First-principles data

r2SCAN meta-GGA run on amorphous In-Ga-Zn oxide (In:Ga:Zn = 2:1:2), O atom (bonded to 2 In, 1 Ga and 1 Zn; 2.90 Å from the defect) at an O vacancy holding one H (charge +1; as H on metal; the missing O was bonded to 3 In and 1 Ga; nearest metals Ga at 1.8 Å, In at 2.4 Å, In at 2.5 Å, In at 2.5 Å and Ga at 3.6 Å) (remark: such values missed their lab check; a learned potential made the glass) finished: ¹⁷O quadrupole coupling C_Q (eQV_zz/h) = 2.89 MHz, η (EFG) = 0.44
PBEsol + Landauer transport run on W at the Σ3 (111)[1-10] STGB of Mo (bcc), substituting for Mo, 5.82 solute atoms per nm² (remark: the same calculation in r2SCAN missed its lab check on pure metals' clean boundaries; the solute hardly binds there; the solute's site lies off the boundary plane; may not be converged) finished: additional specific resistance due to the solute = 0.039 fΩ m², resistance-area product = 0.812 fΩ m², R̄ = 50.3 %, area-normalised Landauer conductance, G/A = 0.6202 ×10¹⁵ S/m²
LDA + Kubo-Greenwood on PBEsol geometries run on structurally amorphous Co20Al80, melt-quenched, atoms at rest (remark: the same calculation in r2SCAN missed its lab check on glasses; a learned potential made the glass) finished: resistivity at 0 K = 127 uOhm cm
BEEF-vdW on rescaled rev-vdW-DF2 geometries run on inward diffusion of O at the Al-terminated γ-TiAl(110) surface, indices of the four-atom cell, 1.5 O atoms/nm², from its most stable site on the surface to that up to 2.15 Å deep (remark: not checked against measurements) finished: overall energy barrier without zero-point correction = 1.78 eV